Calculated properties

monoclinic ZrO2 in P21/c
functional: PBE0
magnetization M: 0.0 μ_B/atom